Computed values

Within AM05, the (100) surface of La2NiGaSi2 [Imm2] (8.3 Å film) (remark: doubtful: it includes the strain energy of another functional's geometry) is found to have a surface energy σ of 1.4 J/m^2.
A (10-10) slab of Au<sub>6</sub>SrBa<sub>2</sub> [P6/mmm, no. 191] (14.3-Å-thick slab) was studied in r2SCAN+SOC (remark: doubtful: it includes the strain energy of another functional's geometry), where its surface energy σ equals 0.7 J/m^2.